Calculated properties

[r2SCAN+rVV10] α-cristobalite SiO2(101) with 4.9 single Si-OH groups per nm², etch step (*NH)3SiF + HF(g) + NH3(g) → (*NH)2SiF2 + *NH2 + NH3(g) (HF breaking the Si-N back bond, with NH3 as the proton's relay; NH in place of three of the site's O neighbours), 1.63 nm² cell: zero-point correction to the reaction energy (from the separated reactants to the separated products) = 0.13 eV
[G0W0@ωB97X-D3(BJ)//ωB97X-D3(BJ)] gaseous GaCl3(OH2), name: aquatrichlorogallium: binding energy of occupied level 1 (counted from the highest, with levels of like energy grouped) = 11.6 eV
[harmonic transition-state theory on rev-vdW-DF2] the reaction Ru(cymene)(tmm)* → Ru(cymene)* + tmm* on Ru(0001) precovered with 5.0 H per nm², 1.59 nm² cell, cymene: p-cymene, tmm: trimethylenemethane (remark: this method missed its lab check on clean surfaces' barriers; the search may have missed a lower arrangement of the layer; DFT didn't follow the whole path; may be too fast, as any rise to the separated fragments isn't counted): log10 of the forward rate constant in s⁻¹ (200 °C) = 4.7, log10 of the forward rate constant in s⁻¹ (300 °C) = 6.1, log10 of the forward rate constant in s⁻¹ (400 °C) = 7.2
[DFT-r2SCAN] monoclinic HfO2, interstitial tungsten, charge 0 (remark: such values missed their lab check, which had only other elements; the ground state's spin is unsure; the frozen core may make Hf's shifts 10 to 20% too large): initial-state Hf 4f binding-energy shift from the perfect crystal (one atom 2.6 Å from the defect's centre, the lower in value of 2 sorts there) = -0.87 eV, initial-state Hf 4f binding-energy shift from the perfect crystal (one atom 2.6 Å from the defect's centre, the higher in value of 2 sorts there) = -0.64 eV, initial-state Hf 4f binding-energy shift from the perfect crystal (one atom 2.8 Å from the defect's centre, the lower in value of 2 sorts there) = -0.46 eV, initial-state Hf 4f binding-energy shift from the perfect crystal (one atom 2.8 Å from the defect's centre, the higher in value of 2 sorts there) = -0.29 eV, initial-state Hf 4f binding-energy shift from the perfect crystal (one atom 3.0 Å from the defect's centre) = -0.33 eV, initial-state Hf 4f binding-energy shift from the perfect crystal (one atom 3.2 Å from the defect's centre) = 0.17 eV
[B3LYP-D4/C-PCM] B-O cleavage by aqueous HF2⁻ etchant in a B(OH)2-OSi(OH)3 cluster model of BSG (borosilicate glass), no further explicit waters, etchant at 1 mol/L, associative path (remark: this method missed its lab check; with so few waters the barrier may be far off): Gibbs energy rise at 25 °C (between the two points that set ωB97M-V's barrier) = 49.3 kJ/mol
[ωB97M-V//r2SCAN+rVV10] hydroxylated anatase TiO2(001), with 4.7 terminal OH per nm², reaction O-H* + TiCp2Cl2 → O-Ti(C5H5)2Cl* + HCl (first ligand exchange), 1.28 nm² cell (remark: not checked against measurements): adsorption energy before reaction (negative if bound) = -0.98 eV, reaction energy (from the separated reactants to the separated products) = -0.42 eV, reaction energy (from the separated reactants to the adsorbed products, before desorption) = -0.72 eV, desorption energy of the gaseous product = 0.30 eV
[r2SCAN+rVV10//rev-vdW-DF2] reaction Ni(Cp)* → Ni* + (Cp)* on Al-terminated NiAl(100) (remark: this method puts whole depositions too far uphill): reaction energy (each species adsorbed separately) = 0.29 eV
[DFT-PBEsol] Ag in Fm-3m, Nb migration by the vacancy mechanism, path: the lowest for long-range travel, on Ag's site, paired with a vacancy of Ag: migration barrier = 1.10 eV
[r2SCAN+rVV10//rev-vdW-DF2] the reaction CCCHCHO* + O* → CCCHCO* + OH* on Ir(100) (remark: the same calculation in rev-vdW-DF2 missed its lab check): activation barrier from the separately adsorbed reactants = 1.40 eV
[DFT-PBEsol] MgO(111) hydroxylated to 13.1 bridging OH per nm², band of the O-H stretch of hydrogen-bonded OH bonded to three Mg (the higher in wavenumber of 2 such; one mode per cell) at the reacting site after the step O-H* + Hf(NMe2)4 → O-Hf(NMe2)3* + HNMe2, 0.9 nm² cell (remark: not checked against measurements; the product may have lower forms; rough, from few k-points): infrared intensity (per cell, summed over both in-plane directions) = 270 km/mol
[PBEsol (partly with r2SCAN force constants) + T-matrix and Boltzmann transport] monoclinic Ga2O3, rhodium at the gallium position, octahedral Ga site, neutral, 1e20 defects/cm³ (remark: the same calculation in r2SCAN missed its lab check): mean phonon-defect scattering rate from the mass change alone (1.5 THz) = 0.13 ns⁻¹, mean phonon-defect scattering rate from the mass change alone (2 THz) = 0.58 ns⁻¹, mean phonon-defect scattering rate from the mass change alone (3 THz) = 5.0 ns⁻¹, mean phonon-defect scattering rate from the mass change alone (4 THz) = 14 ns⁻¹, mean phonon-defect scattering rate from the mass change alone (6 THz) = 7.0 ns⁻¹
[PBEsol on r2SCAN+rVV10 geometries] MFM capacitor at V = 0 (film: Pca21 ZrO2 (001), both electrodes: Mo (110)), 8 cation planes thick, bcc Mo strained to fit the film, abrupt single-domain model, polarization counted from cubic fluorite, with 1/2 F added for each outermost cation at its top interface, polarized toward the top interface (remark: the same calculation in HSE06 missed its lab check): electron barrier (interface that the polarization points away from) = 1.18 eV, electron barrier (interface that the polarization points toward) = 1.31 eV, hole barrier (interface that the polarization points away from) = 2.66 eV, hole barrier (interface that the polarization points toward) = 2.52 eV
[optB88-vdW//rev-vdW-DF2] the reaction SiH3Cl* → SiH3* + Cl* on Si-terminated MnP-type RhSi(011) (axes b < a < c) precovered with 4.4 PF3 per nm², 1.58 nm² cell (remark: not checked against measurements; an adsorbed state may be short-lived): reaction energy (each species adsorbed separately) = -0.30 eV
[PBEsol ΔSCF on HSE06 geometries] SiO2/4H-SiC(11-20) interface, C atom (bonded to 3 Si at 1.77 to 1.79 Å; 2.1 Å from the defect's centre; 2.0 Å into the 4H-SiC from the interface) at a Si vacancy (charge -2; spin moment 2 μB; 3.8 Å into the 4H-SiC from the interface) in a stack (remark: atoms' shifts narrowly missed their lab check; one small model of the interface): initial-state part of the C 1s shift (relative to the same atom without the defect) = -2.17 eV, final-state (screening) part of the C 1s shift (relative to the same atom without the defect) = -0.32 eV
[binary-encounter-Bethe (BEB) theory on G0W0 levels//ωB97X-D3(BJ)] gaseous RhS, name: rhodium monosulfide (remark: not checked against measurements): peak total electron-impact ionization cross section = 11.5 Å², electron energy at the peak of the ionization cross section = 66 eV
[r2SCAN+rVV10] clean Si(001)-(2×1) surface, band of the Si-H stretch of SiH2 bonded to two Si (2 modes per cell) at the reacting site after the step Si2H6(g) → Si2H5* + H* (at the two atoms of one dimer (bare Si and bare Si)), 2.4 nm² cell (remark: not checked against measurements; the product may have lower forms): infrared intensity (per cell, field normal to the surface) = 12 km/mol